Computed values

- F7 H1 Rb2 Ti1 (#11): r2SCAN formation energy relative to the convex hull 1 meV atom⁻¹, cohesive energy of the solid 4.53 eV atom⁻¹, crystal density 3.30 g/cc
- YOCl (R-3m): r2SCAN+rVV10 shifted to the HSE06 gap long-wavelength index of refraction 1.84, optical permittivity ε_opt 3.39, refractive index at 589 nm 1.87, Δn(λ → ∞) 0.022, birefringence at 589 nm 0.024, Abbe's number 49
- Rb2SrOs2O7 (I4/mmm): r2SCAN size of the Sr NMR quadrupolar coupling CQ 5.04 MHz, highest NQR transition frequency for Sr 0.840 MHz
- FeCoIr4 (Cmc21): r2SCAN ⟨V_Bader⟩(Fe) 9.4 Å^3, ⟨V_Bader⟩(Co) 9.9 Å^3, ⟨V_Bader⟩(Ir) 15.3 Å^3
- Ba2 Ge1 Te4 (#40): r2SCAN+rVV10 energy separation ΔE to the next valence band 0.00 eV
- Al3 Cu1 Pr1 (#107): r2SCAN ħω_p 4.59 eV, r.m.s. Fermi speed 7.89 ×10⁵ m/s, electrical resistivity times electron MFP 19.8 ×10⁻¹⁶ Ω m², lowest Drude plasma frequency 4.05 eV, maximum Drude plasma frequency 4.83 eV, figure of merit ρλ along the optimal transport axis 18.5 ×10⁻¹⁶ Ω m²
- DyCuAl (P-62m): r2SCAN R(450 nm) 54 %, R(550 nm) 53 %, R(633 nm) 53 %, R(650 nm) 54 %
- As4 Ba3 Si2 (#15): r2SCAN+rVV10 number of electrons in occupied 5p states per Ba atom 6.0, VBM-referenced center of mass of the occupied Ba 5p partial DOS -12.99 eV, number of electrons in occupied 3p states per Si atom 2.5, number of electrons in occupied 4s states per As atom 1.7, VBM-referenced center of mass of the occupied As 4s partial DOS -9.70 eV, number of electrons in occupied 4p states per As atom 4.4
- Al1 Pd2 Sr2 Zn1 (#72): r2SCAN Pd–Al nearest-neighbor distance 2.53 Å, Pd–Zn nearest-neighbor distance 2.62 Å, Sr–Pd nearest-neighbor distance 3.26 Å
- In2 Pd1 Pt3 Te6 (#164): r2SCAN+rVV10 mean interband ε″ (800–2500 nm) 35
- Ba3 O9 Pu1 Ti2 (#164): r2SCAN net spin moment 0.00 Bohr magnetons per atom
- Bi2 Cu1 O6 Ti1 (#14): r2SCAN calculated band gap Eg 1.29 eV